Computed values

Calculations on Al6P5As (P3m1, No. 156) (P = 1.5 GPa) with PET-OMAD-S+D3(BJ) (machine-learned potential) yield a V/N of 20 A^3/atom.
Calculations on ordered W0.5Mo0.5Rh3 (P-6m2, No. 187) with r2SCAN+SOC yield a N(E) within ~0.2 eV of EF of 0.772 states/eV per atom.
With r²SCAN, we obtain for NaBeP (P63/mmc) an average high-frequency dielectric constant of 6.527 and a long-wavelength index of refraction (isotropic average) of 2.555.
Calculations on Rb3LaCl6 (C2/m) with optB88-vdW yield a calculated Eg (direct) of 5.002 eV.